DFT results

monoclinic HfO$_2$ [P2$_1$/c], Au$_\text{i}$ defect, charge +3, atom: Au with 4 O at 1.98 to 1.99 Å and 2 Hf at 2.64 Å, part of the defect by r2SCAN ΔSCF (remark: such values missed their lab check, which had only other elements; the frozen core may make Au's shifts too large) => Au 4f core-level binding energy shift relative to substitutional Au on the Hf site in charge state -3 4.62 eV, initial-state contribution to the Au 4f core-level shift relative to substitutional Au on the Hf site in charge state -3 5.20 eV, final-state component of the Au 4f CLS (vs. Au_Hf with q = -3) -0.58 eV
bixbyite In$_2$O$_3$ [Ia-3], Au$_\text{In}$ defect, charge +2, on the In site with 6 O at 2.18 Å, atom: Au with 6 O at 2.03 Å, part of the defect by r2SCAN ΔSCF (remark: such values missed their lab check, which had only other elements; the frozen core may make Au's shifts too large; less sure, as charge may have moved towards the hole) => Au 4f core-level binding energy shift relative to substitutional Au on the In site in charge state 0 2.84 eV, final-state component of the Au 4f CLS (vs. Au_In with q = 0) -0.84 eV
β-Si3N4 [P63/m], interstitial Au, charge -1, atom: Au with 5 Si at 2.61 to 3.09 Å and 9 N at 2.65 to 2.92 Å, part of the defect by HSE06 ΔSCF on r2SCAN geometries (remark: such values missed their lab check, which had only other elements; the frozen core may make Au's shifts too large) => Au 4f core-level binding energy shift relative to substitutional Au on the Si site in charge state -3 0.71 eV
Si, Au$_\text{Si}$-Si$_\text{i}$ pair, charge -1, atom: Au with 5 Si at 2.29 to 2.58 Å, part of the defect by HSE06 ΔSCF on r2SCAN geometries (remark: such values missed their lab check, which had only other elements; the reference defect: the ground state's spin is unsure; one k-point can split like atoms by about 0.3 eV; the frozen core may make Au's shifts too large) => Au 4f core-level binding energy shift relative to substitutional Au on the Si site in charge state -1 -0.25 eV